Computed values

Q: What does r2SCAN+rVV10 give for Ba3Si2As4(010) (space group C2/c, monoclinic) (outermost layer Ba, subsurface Ba and 2 As)?
A: The outward shift δz of outer Ba atoms with respect to mid-slab is -0.15 Å.

Task: estimate the r²SCAN result for BaCrP2O8(100) (space group C2/m, monoclinic) (outermost layer O, subsurface O).
Answer: outward shift δz of outer O atoms with respect to mid-slab -0.73 Å